Computed values

rev-vdW-DF2 predicts that Bi4S6Sb4SeTe5 in Pm has an alloy formation enthalpy from the R3m parent compounds Bi2Sb2S3Te3 and Bi2Sb2S3Se3 of -3.534 meV per atom.